First-principles data

Crystal & Space group & Case & Theory & Remark & Result \\
\hline
ordered Nb₃Sn₀.₂₅Ge₀.₇₅ & Fm3̄, cubic & spin-orbit: if heavy & Eliashberg theory (on r²SCAN's linear response, with PBEsol's spin-orbit correction) & - & intrinsic coherence length ξ0 (r²SCAN, SOC-corrected where applicable) 4 nm; relative width of the superconducting gap distribution on the Fermi surface in r2SCAN, with any spin-orbit coupling correction 33 %; λ × mean-squared phonon energy from r2SCAN (SOC correction included, if any) 505 meV² \\
ordered Sn₀.₅Ge₀.₅ & F4̄3m, cubic & - & DFT-r2SCAN & - & ρ_calc 5.52 g cm⁻³; formation energy with respect to competing phases 30 meV atom⁻¹; atomization energy per atom 3.54 eV per atom; D(EF) 0.00 per eV per atom \\
ScMgAl₂ & P4₂/mmc, tetragonal & - & r²SCAN+rVV10 & - & calculated energy band gap 0.00 eV \\
SrTa₂O₆ & Amm2, orthorhombic & - & G₀W₀@r²SCAN & - & electron complexity factor (G0W0) 3.2; G0W0 electron effective mass along the lightest direction 0.38 m_0; largest principal electron effective mass (G₀W₀) 23.9 m_0; assured electron complexity factor (G0W0) 3.2; assured electron DOS mass mde from one-shot GW 1.69 m_0 \\
AlAsO4 & Cmcm & (112) surface & DFT-r2SCAN & - & γ_surf 0.61 J/m² \\
Pt₆AsS₁₁ & P2/m, monoclinic & - & Boltzmann equation in r²SCAN & - & relative coherence contribution to the lattice thermal conductivity at 300 K (BTE, r2SCAN) 0.93 %; mean relative phonon linewidth at 300 K (r2SCAN) 0.3 % \\
RuTeSe (210) surface & P2₁3, cubic & - & DFT-r2SCAN & may be polar & γ_surf 1.23 J/m² \\
(NH₄)₄NbW₃O₁₂ (110) surface & I4̄m2, tetragonal & - & DFT-r2SCAN & - & γ_surf 0.73 J/m² \\
Cu₂ZnTiTe₄ & P4̄2m, tetragonal & temperature: 300 & DFT-r2SCAN & - & c-axis lattice thermal conductivity at 300 K from the Boltzmann transport equation with r2SCAN 5.02 W/m-K \\
VO₂F & Pbam, orthorhombic & - & r²SCAN+U & - & calculated minimum direct band gap 2.34 eV \\
Hf₃Te₂Se₄ & P31m, trigonal & - & r²SCAN+rVV10 & - & calculated energy band gap 0.35 eV \\
GaAlSe3 & Pnma & - & DD-r²SCANH with spin-orbit coupling & - & DD-r2SCANH minimum direct gap minus fundamental gap 0.01 eV \\
LuRh₂In (110) surface & Fm3̄m, cubic & - & DFT-r2SCAN & - & work function 4.08 eV \\
defect chalcopyrite MnGa₂S₄ & - & - & DFT-r2SCAN & - & maximum local magnetic moment 4.20 μB; μ0M 0.00 T; energy by which FM order is favored over the best competing order -7 meV per magnetic atom \\
Si₂ON₂ (110) surface & Cmc2₁, orthorhombic & - & DFT-r2SCAN & - & ionization energy 6.92 eV \\
Li₇MgCu₄Ge₃Si & P4̄3m, cubic & - & r²SCAN+rVV10, for the best-conducting or the mean polarisation & - & ħω_p of the lowest plasmon (most conductive polarisation or polarisation average) 2.08 eV \\
LuBi₃O₆ & P2₁/c, monoclinic & - & DFT-HSE06 & - & calculated energy band gap 3.42 eV \\
SrCaN & R3m, rhombohedral & - & DFT-r2SCAN & - & ΔHf -0.77 eV per atom \\
RbBiSb & C2/m & - & DFT-r2SCAN & - & rigidity modulus 5 GPa; Young modulus 13 GPa \\
InGa3Al3 & I4mm & - & DFT-r2SCAN & - & root-mean-square Fermi speed ⟨v_F²⟩^(1/2) 12.80 10⁵ m/s \\
PdSeS & Pca2₁, orthorhombic & - & r²SCAN+rVV10 & - & atomic volume 20.6 Å³/atom \\
Tb₄Ga₂O₉ (101) surface & P2₁/c, monoclinic & another cut of the same face & DFT-r2SCAN & - & γ_surf 0.95 J/m² \\
Cs₃Bi₂Sb₅ & P4₁, tetragonal & - & r²SCAN+rVV10 & - & K0 11 GPa \\
LiGeB₆ & Cmce, orthorhombic & - & r²SCAN+rVV10 & - & net magnetic moment μ 0.00 μB/atom \\